a free-standing (112) film of 8 cation layers cut from tetragonal (P42/nmc) Hf0.5Zr0.5O2, indexed on a 3.6 × 3.6 × 5.2 Å cell, Hf and Zr in alternate planes, with 1 HCl taken up on each face per 37 Å² cell by r2SCAN on r2SCAN+rVV10 geometries (remark: not checked against measurements; it may have no barrier to the lower form; sensitive to the arrangement of H; only metastable) -> absolute vacuum-level difference between the two surfaces 0.14 eV